Calculated properties

an intermediate of the gas-phase ligand exchange Ir(EtCp)(CO)2 + AlH3 → IrH(CO)2 + AlH2(EtCp) (singlet, with both the old and the new bonds) was studied in ωB97X-D3(BJ), where its Ir–C distance (bond broken in the reaction) equals 2.25 Å, its Ir-C Mayer bond order (bond broken by the reaction) equals 0.71, its Al–H distance (bond broken in the reaction) equals 1.85 Å, its Al-H Mayer bond order (bond broken by the reaction) equals 0.32, its r(Ir–H) for the bond made in the reaction equals 1.66 Å and its Mayer bond order of the Ir–H bond formed in the reaction equals 0.59.